{"formula": "GeSSb", "sg": "No. 17", "case": "carriers: electrons", "xc": "HSE06 with spin-orbit coupling where it matters, at 300 K", "m*_DOS,e (HSE06) [m_e]": 1.11}
{"formula": "AlBe2F7(01-12) surface", "sg": "No. 148", "xc": "r2SCAN", "E_vac − E_VBM [eV]": 10.14}
{"formula": "Nb3O7Pt2", "sg": "No. 51", "xc": "r²SCAN, intrinsic part, bands filled at 300 K", "spin Hall conductivity (r2SCAN) [ħ/e S/cm]": 128, "r2SCAN spin Hall conductivity with spin polarization parallel to the spin current [ħ/e S/cm]": 198}
{"formula": "CuAu-ordered AlAs2Ga", "xc": "r²SCAN+rVV10", "frequency of the lowest-lying optic mode at the zone centre [cm^-1]": 92, "wavenumber of the highest vibrational mode at the Brillouin zone center with TO–LO splitting [cm^-1]": 397, "max. principal static dielectric constant εs": 11.7}
{"formula": "C3SiV4", "sg": "No. 194", "xc": "r²SCAN with the coupling to phonons", "Sommerfeld coefficient γ (r2SCAN, SOC-corrected where applicable) [mJ/(mol K²)]": 24.57}
{"formula": "PSi", "sg": "No. 167", "case": "carriers: electrons", "xc": "HSE06 with spin-orbit coupling where it matters, at 300 K", "m*_DOS,e (HSE06) [m_e]": 3.58}
{"formula": "Te2Tl", "sg": "No. 164", "xc": "optB86b-vdW", "mass per unit volume [g cm⁻³]": 8.00, "decomposition energy ΔEd (compound minus competing phases) [meV per atom]": 171, "density of states at the Fermi level [per eV per atom]": 0.66}
{"formula": "NF3", "sg": "Pa-3", "xc": "r²SCAN+rVV10", "volume per atom [Å³/atom]": 13.7}
{"formula": "Al2LiSr(010) surface", "sg": "No. 63", "xc": "r²SCAN+rVV10", "work function Φ [eV]": 2.17}
{"formula": "Ge3MoRu3Si", "sg": "No. 146", "xc": "r2SCAN", "mass per unit volume [g cm⁻³]": 9.42, "decomposition energy ΔEd (compound minus competing phases) [meV per atom]": 111, "cohesive energy [eV atom⁻¹]": 5.36, "density of states at the Fermi level [per eV per atom]": 0.68}
{"formula": "ErHgTl", "sg": "No. 186", "xc": "phonons alone in PBEsol, at 300 K", "electron λ_mfp(300 K) [nm]": 15.1}
{"formula": "O12Sr4Ta3Ti", "sg": "No. 124", "xc": "r2SCAN", "formation energy per atom [eV atom⁻¹]": -3.24}
{"formula": "CHfZr(101) surface", "sg": "No. 12", "xc": "r2SCAN", "work function Φ [eV]": 3.62}
{"formula": "Mg3RuY2", "sg": "No. 123", "case": "spin-orbit: if heavy", "xc": "isotropic Eliashberg theory in r²SCAN", "superconducting critical temperature Tc from the isotropic Eliashberg equations [K]": 0.0}
{"formula": "AlCNSi", "sg": "No. 156", "case": "gap: HSE06, wavelength: 193, period: 100, width: 30, height: 150", "xc": "Meep, on r²SCAN+U with the gap of HSE06", "WGP extinction ratio at λ = 193 nm [dB]": 18.1, "wire grid polariser transmission at 193 nm [%]": 4}
{"formula": "Cd5Mg3S8", "sg": "No. 160", "case": "temperature: 300", "xc": "Boltzmann equation in PET-MAD, on a structure that the potential relaxed and DFT didn't", "MLIP-BTE ⟨κ_lat⟩ at 300 K [W/mK]": 7.29, "lattice thermal conductivity (LTC) along the highest-LTC direction, MLFF-based BTE, 300 K [W/mK]": 8.93, "Boltzmann-transport lattice thermal conductivity κl along the poorest-conducting direction at 300 K from a machine-learned force field [W/mK]": 4.00, "MLIP-based Boltzmann-transport lattice thermal conductivity anisotropy (highest/lowest direction) at 300 K": 2.23, "average isotopically pure lattice thermal conductivity at 300 K (BTE, machine-learning potential) [W/mK]": 7.60, "average phonon linewidth as a percentage of frequency at 300 K from a BTE calculation with a machine learning potential (MLP) [%]": 0.92}